First-principles data

formula  symmetry  system  theory  remark  result
CaPtF  R-3m  -  DFT-PBEsol  -  lowest optical phonon at the zone centre (negative if imaginary) 59.18 cm⁻¹
cubic perovskite ZnKF3  -  pressure: 20 GPa  DFT-PBEsol  -  lowest optical phonon at the zone centre (negative if imaginary) 147.1 cm⁻¹
A15 V3Sb  Pm-3n  -  DFT-PBEsol  -  lowest optical phonon at the zone centre (negative if imaginary) 110.7 cm⁻¹
monoclinic Nb2Se5  C2/m  -  DFT-PBEsol  -  lowest optical phonon at the zone centre (negative if imaginary) -30.18 cm⁻¹
Pb3MgS4  R-3m  -  DFT-PBEsol  -  lowest optical phonon at the zone centre (negative if imaginary) 41.04 cm⁻¹; mean lattice thermal conductivity at 300 K 1.288 W/(m K); lattice thermal conductivity across the c axis at 300 K 1.207 W/(m K); lattice thermal conductivity along the c axis at 300 K 1.449 W/(m K); mean lattice thermal conductivity at 300 K with a single isotope of each element 1.290 W/(m K)
rhombohedral TiMn2CdO6  R3  same cell size and shape as CdMn2SnO6  MACE-MPA-0 (machine-learned potential)  -  lowest optical phonon at the zone centre (negative if imaginary) 101.0 cm⁻¹
cubic AlNiAgTi  F-43m  -  MACE-MPA-0 (machine-learned potential)  -  lowest optical phonon at the zone centre (negative if imaginary) 87.56 cm⁻¹
rhombohedral AlGa3In3Sb7  R3m  -  DFT-PBEsol  -  lowest optical phonon at the zone centre (negative if imaginary) 21.95 cm⁻¹; mean lattice thermal conductivity at 300 K 9.353 W/(m K); lattice thermal conductivity across the c axis at 300 K 10.21 W/(m K); lattice thermal conductivity along the c axis at 300 K 7.640 W/(m K); mean lattice thermal conductivity at 300 K with a single isotope of each element 9.431 W/(m K)
Al3P2As  P3m1  at 3 GPa  DFT-PBEsol  -  lowest optical phonon at the zone centre (negative if imaginary) 70.89 cm⁻¹; mean lattice thermal conductivity at 300 K 44.82 W/(m K); lattice thermal conductivity across the c axis at 300 K 50.18 W/(m K); lattice thermal conductivity along the c axis at 300 K 34.10 W/(m K); mean lattice thermal conductivity at 300 K with a single isotope of each element 44.82 W/(m K)
LiNi2P2  I4/mmm  +4.5% biaxial strain in the (001) plane  PET-OMat-S (machine-learned potential)  -  lowest optical phonon at the zone centre (negative if imaginary) 107.3 cm⁻¹
tetragonal GaTi4Si  I422  -  DFT-HSE06  -  lowest optical phonon at the zone centre (negative if imaginary) 135.6 cm⁻¹
monoclinic AgY2NaSe4  P2/m  ε = -3% along [010], all other strain components zero  DFT-PBEsol  -  lowest optical phonon at the zone centre (negative if imaginary) -27.03 cm⁻¹
monoclinic PdS6F2  C2/m  -  rVV10  -  lowest optical phonon at the zone centre (negative if imaginary) 49.74 cm⁻¹
tetragonal Al4PAsSb2  I-4  -  PET-MAD-S 1.6 (machine-learned potential)  -  lowest optical phonon at the zone centre (negative if imaginary) 80.90 cm⁻¹; mean lattice thermal conductivity at 300 K 27.48 W/(m K); lattice thermal conductivity across the c axis at 300 K 28.54 W/(m K); lattice thermal conductivity along the c axis at 300 K 25.36 W/(m K); mean lattice thermal conductivity at 300 K with a single isotope of each element 27.95 W/(m K)
rhombohedral Mo2Si3C5  R3m  -  DFT-r2SCAN  -  lowest optical phonon at the zone centre (negative if imaginary) 77.95 cm⁻¹
hexagonal Sn2Rh3Y  P6mm  -  DFT-PBEsol  -  lowest optical phonon at the zone centre (negative if imaginary) 67.51 cm⁻¹; resistivity from phonons at 300 K (in the basal plane) 24.37 μΩ cm; resistivity from phonons at 300 K (along c) 4.539 μΩ cm; electron-phonon coupling constant λ 0.169; electrons' mean free path at 300 K 19.00 nm
tetragonal SnSr4S5  I4/mmm  -  PET-OMAD-S (machine-learned potential)  -  lowest optical phonon at the zone centre (negative if imaginary) -84.18 cm⁻¹
MnRh2Ga  Fm-3m  +0.75% uniaxial strain along [001]  DFT-HSE06  -  lowest optical phonon at the zone centre (negative if imaginary) 187.3 cm⁻¹
tetragonal Al2CdS4  P-42m  same cell size and shape as MgAl2S4  MACE-MPA-0 (machine-learned potential)  -  lowest optical phonon at the zone centre (negative if imaginary) 76.02 cm⁻¹
hexagonal InZnTi4C2  P-6m2  -  DFT-HSE06  -  lowest optical phonon at the zone centre (negative if imaginary) 77.24 cm⁻¹
CuZnBi  F-43m  on the lattice of CuSnBi  DFT-PBEsol  -  lowest optical phonon at the zone centre (negative if imaginary) 33.01 cm⁻¹
monoclinic PoTeSe4  P2/m  shear strain of +3.6% between the [100] and [010] directions  PET-MAD-S 1.6+D3(BJ) (machine-learned potential)  -  lowest optical phonon at the zone centre (negative if imaginary) 19.67 cm⁻¹
orthorhombic AlCuMo  Fmmm  -  SevenNet-0 (machine-learned potential)  doubtful: it relaxed to a cell whose proportions differ from the given one's by over 8%  lowest optical phonon at the zone centre (negative if imaginary) 39.38 cm⁻¹
orthorhombic GaTi5  Cmmm  ε = +3% along [001], all other strain components zero  DFT-r2SCAN  -  lowest optical phonon at the zone centre (negative if imaginary) 158.4 cm⁻¹
monoclinic NiV5  P2/m  +1.5% (001) biaxial strain, out-of-plane dimension fixed  DFT-r2SCAN  -  lowest optical phonon at the zone centre (negative if imaginary) 137.4 cm⁻¹
tetragonal Al4GaSb5  I-4  -  DFT-r2SCAN  -  lowest optical phonon at the zone centre (negative if imaginary) 79.43 cm⁻¹; mean electronic relative permittivity 10.99; long-wavelength refractive index (mean over directions) 3.315
trigonal RhLiCs2Cl6  P-3m1  -  optB88-vdW  -  lowest optical phonon at the zone centre (negative if imaginary) 47.84 cm⁻¹
Cs3H2F  Immm  -  SevenNet-l3i5 (machine-learned potential)  -  lowest optical phonon at the zone centre (negative if imaginary) -40.39 cm⁻¹
monoclinic AlCdLiTe3  Cm  -  DFT-r2SCAN  -  lowest optical phonon at the zone centre (negative if imaginary) 39.39 cm⁻¹; mean electronic relative permittivity 6.180; long-wavelength refractive index (mean over directions) 2.486
monoclinic AgSc2F8  C2/m  -  DFT-PBEsol  -  lowest optical phonon at the zone centre (negative if imaginary) 72.30 cm⁻¹
trigonal TeP2O6F2  P-3  (0001) plane strained biaxially by -0.5%  rVV10  -  lowest optical phonon at the zone centre (negative if imaginary) 49.46 cm⁻¹
rhombohedral Sn5SSe3Te  R3m  -  DFT-PBEsol  -  lowest optical phonon at the zone centre (negative if imaginary) 27.19 cm⁻¹